Simulation summary

| compound | symmetry | system | functional | remark | net p spin on the atom (in its PAW sphere) [electrons] |
|---|---|---|---|---|---|
| α-quartz SiO2 | - | substitutional Sc on the Si site, charge +1, spin 1, about C1 symmetry, nucleus: O with 2 Si at 1.62 Å, 5.2 Å from the atom with the most spin | HSE06 | a lower, rearranged state exists | 0.095 |
| monoclinic HfO2 | P21/c | Fe interstitial defect, charge -1, spin 1/2, about C1 symmetry, nucleus: O with 4 Hf at 2.18 to 2.26 Å and 1 Fe at 2.20 Å, 2.2 Å from the atom with the most spin | HSE06 | - | 0.024 |
| theta-Al2O3 | - | Al-site vacancy, charge +2, spin 3/2, on the Al site with 4 O at a mean 1.77 Å, about C1 symmetry, nucleus: O with 3 Al at 1.76 to 1.84 Å, 7.68 Å from the atom with the most spin | HSE06 | a lower, rearranged state exists; the state is in doubt; the ground state is unsure | 0.023 |
| wurtzite AlN | P63mc | vacancy of Al next to interstitial H, charge 0, spin 1, about Cs symmetry, nucleus: N with 3 Al at 1.83 to 1.84 Å, 3.35 Å from the atom with the most spin | HSE06 | - | 0.158 |
| rutile TiO2 | - | Ti-site vacancy, charge 0, spin 1, about C1 symmetry, nucleus: O with 1 O at 1.21 Å, part of the defect and with the most spin | HSE06 | the state is in doubt | 0.885 |
| InGaZnO4 | P2/m | substitutional P on the O site, Ga and Zn ordered in rows, charge 0, spin 1/2, on the O site with 2 Ga and 2 Zn at a mean 2.03 Å, about Cs symmetry, nucleus: O with 1 Ga at 1.84 Å and 2 Zn at 1.95 to 1.98 Å, 2.87 Å from the atom with the most spin, mean of 2 alike | HSE06 | this charge is never the stable one | 0.061 |
| beta-Si3N4 | - | substitutional C on the N site, charge 0, spin 1/2, on the N site with 3 Si at a mean 1.73 Å, about C3h symmetry, nucleus: N with 3 Si at 1.73 to 1.74 Å, 2.88 Å from the atom with the most spin, mean of 6 alike | HSE06 | - | 0.008 |
| HfZrO4 | Pc | substitutional La on the Hf site, polar orthorhombic phase, Hf and Zr in alternate (001) planes, charge +2, spin 3/2, about C1 symmetry, nucleus: O with 1 O at 2.08 Å, 2 Hf at 2.19 to 2.26 Å and 2 Zr at 2.22 to 2.34 Å, 6.34 Å from the atom with the most spin | HSE06 | a lower, rearranged state exists; the defect's images may have set the spin's place | 0.345 |
| ZnO | - | complex formed by substitutional N on the O site and the Zn self-interstitial, charge +2, spin 1/2, about C1 symmetry, nucleus: N with 5 Zn at 1.97 to 2.20 Å, part of the defect and with the most spin | HSE06 | - | 0.476 |
| sinoite (Si2N2O) | - | Si-site vacancy, charge -3, spin 1/2, about C1 symmetry, nucleus: O with 2 Si at 1.61 to 1.67 Å, 2.73 Å from the atom with the most spin | HSE06 | - | 0.007 |
| m-ZrO2 | - | complex formed by substitutional F on the O site and an O-site vacancy, charge 0, spin 1/2, on the O site with 4 Zr at a mean 2.21 Å and the O site with 3 Zr at a mean 2.09 Å, about C1 symmetry, nucleus: O with 3 Zr at 2.05 to 2.14 Å, 5.08 Å from the atom with the most spin | HSE06 | - | 0.002 |
| bixbyite In2O3 | Ia-3 | Ga on In's site, charge +1, spin 1/2, on the In site with 6 O at a mean 2.18 Å, about C1 symmetry, nucleus: O with 4 In at 2.12 to 2.32 Å, 2.69 Å from the atom with the most spin | HSE06 | - | 0.114 |